1. AgBiF₄ [I4₁md], (100) facet, 11.5 Å film: BLYP theoretical direct band gap 2.132 eV
2. GaAlNP [Pmc2₁], (110) facet, 15.2 Å film: r2SCAN+D3(BJ)-ATM theoretical direct band gap 1.390 eV
3. CaInO₂Cl [C2/m], (100) facet, 16.2 Å film: DFT-HSE06 theoretical direct band gap 3.347 eV
4. ScGaN₂ [Cm], (010) facet, 6.7 Å film: HISS theoretical direct band gap 3.249 eV
5. In₂AlAs₃ [Imm2]: HSE06@PBE theoretical direct band gap 0.999 eV
6. ScPoBr [Pmmn], sheet, 2 layers: HSEsol theoretical direct band gap 1.036 eV
7. PbSe₂ [Pa-3], (110) facet, 10.1 Å film: DFT-HSE06 theoretical direct band gap 1.563 eV
8. CoPS [P2₁/c], (010) facet, 13.4 Å film: DFT-HSE06 theoretical direct band gap 1.003 eV
9. Ga₆Te₃SeS₂ [Cm]: rVV10 theoretical direct band gap 0.560 eV
10. CaZnAsCl [R-3m]: HSEsol theoretical direct band gap 1.717 eV, orientationally averaged effective hole mass (harmonic average) 0.318 m_e
11. AgHg2InS4 [Cm], (010) surface, 8.2 Å film: HSEsol theoretical direct band gap 2.110 eV
12. ZrTiSnS6 [R3]: HISS theoretical direct band gap 1.968 eV, orientationally averaged effective hole mass (harmonic average) 0.670 m_e